DFT results

With ωB97M-V/C-PCM//B3LYP-D4 with no outer waters, we obtain for Cu(H2O)4+ + C6H4N3- = Cu(C6H4N3)(H2O) + 3 H2O (in aqueous solution) (ligand, in any protonation state: benzotriazole) (remark: the same calculation in ωB97M-V/SMD missed its lab check) a log10 of the binding constant at 25 °C of 10.8.
Calculations on the complexation equilibrium [YF(H2O)7]²⁺ + F⁻ ⇌ [YF2(H2O)6]⁺ + H2O in water with ωB97M-V/SMD//B3LYP-D4 with 12 explicit outer waters (remark: this method missed its lab check; the method's mean absolute error on like measurements is 1.8 log units) yield a log10 of the binding constant at 25 °C of 2.9 and a standard Gibbs energy of reaction at 25 °C of -16.6 kJ/mol.
Calculations on the ligand exchange [Au(H2O)2]⁺ + NH2OH → [Au(NH2OH)(H2O)]⁺ + H2O in water (ligand, in any protonation state: hydroxylamine) with PBE0-D3(BJ)/SMD//B3LYP-D4 with no outer waters (remark: the same calculation in ωB97M-V/SMD missed its lab check; the method's mean absolute error on like measurements is 8.8 log units) yield a log10 of the binding constant at 25 °C of 11.8.
With ωB97M-V/C-PCM//B3LYP-D4 with no outer waters, we obtain for the aqueous equilibrium [Ag(H2O)5]⁺ + CH2N5⁻ ⇌ [Ag(CH2N5)(H2O)] + 4 H2O (ligand, in any protonation state: 5-aminotetrazolate) (remark: the same calculation in ωB97M-V/SMD missed its lab check; a structure keeps a stray imaginary mode) a log10 of the binding constant at 25 °C of 6.3.
With ωB97M-V/SMD//B3LYP-D4 with no outer waters, we obtain for the aqueous equilibrium [Cu(NH3)3]⁺ + NH3 ⇌ [Cu(NH3)4]⁺ (remark: this method missed its lab check; the method's mean absolute error on like measurements is 8.1 log units) a log10 of the binding constant at 25 °C of -1.7 and a standard Gibbs energy of reaction at 25 °C of 9.5 kJ/mol.
With ωB97M-V/C-PCM//B3LYP-D4 with no outer waters, we obtain for the complexation equilibrium [Mg(H2O)6]²⁺ + F⁻ ⇌ [MgF(H2O)5]⁺ + H2O in water (remark: the same calculation in ωB97M-V/SMD missed its lab check) a log10 of the binding constant at 25 °C of 16.1.
With PBE0-D3(BJ)/SMD//B3LYP-D4 with no outer waters, we obtain for the aqueous equilibrium [Cu(H2O)6]²⁺ + C2F3O2⁻ ⇌ [Cu(C2F3O2)(H2O)5]⁺ + H2O (ligand, in any protonation state: trifluoroacetate) (remark: the same calculation in ωB97M-V/SMD missed its lab check; the method's mean absolute error on like measurements is 8.8 log units) a log10 of the binding constant at 25 °C of 5.1.
With ωB97M-V/SMD//B3LYP-D4 with no outer waters, we obtain for the ligand-exchange reaction [Cu(H2O)4]⁺ + C6H15NO3 → [Cu(C6H15NO3)(H2O)]⁺ + 3 H2O in aqueous solution (ligand, in any protonation state: triethanolamine) (remark: this method missed its lab check; the method's mean absolute error on like measurements is 8.1 log units) a log10 of the binding constant at 25 °C of 7.9 and a standard Gibbs energy of reaction at 25 °C of -45.1 kJ/mol.
Calculations on the formation of the neutral aqueous complex [CuBr(H2O)3] from [Cu(H2O)4]⁺ and Br⁻ with release of H2O with LC-ωPBE-D3(BJ)/SMD//B3LYP-D4 with no outer waters (remark: the same calculation in ωB97M-V/SMD missed its lab check; the method's mean absolute error on like measurements is 8.8 log units) yield a log10 of the binding constant at 25 °C of 10.5.
Calculations on the reaction [Ni(H2O)6]²⁺ + N2H4 ⇌ [Ni(N2H4)(H2O)5]²⁺ + H2O in aqueous solution (ligand, in any protonation state: hydrazine) with PBE0-D3(BJ)/SMD//B3LYP-D4 with 12 explicit outer waters (remark: the same calculation in ωB97M-V/SMD missed its lab check; the method's mean absolute error on like measurements is 2.2 log units) yield a log10 of the binding constant at 25 °C of 4.7.
Calculations on the reaction [Ru(H2O)6]³⁺ + C2H4NO2⁻ ⇌ [Ru(C2H4NO2)(H2O)4]²⁺ + 2 H2O in aqueous solution (ligand, in any protonation state: acetohydroxamate) with ωB97M-V/SMD//B3LYP-D4 with 12 explicit outer waters (remark: this method missed its lab check; the method's mean absolute error on like measurements is 1.8 log units) yield a log10 of the binding constant at 25 °C of 13.6 and a standard Gibbs energy of reaction at 25 °C of -77.7 kJ/mol.
Calculations on the aqueous equilibrium [In(C3H2O4)(H2O)4]⁺ + C3H2O4²⁻ ⇌ [In(C3H2O4)2(H2O)2]⁻ + 2 H2O (ligand, in any protonation state: malonate) with PBE0-D3(BJ)/SMD//B3LYP-D4 with no outer waters (remark: the same calculation in ωB97M-V/SMD missed its lab check; the method's mean absolute error on like measurements is 8.8 log units; a structure keeps a stray imaginary mode) yield a log10 of the binding constant at 25 °C of 17.9.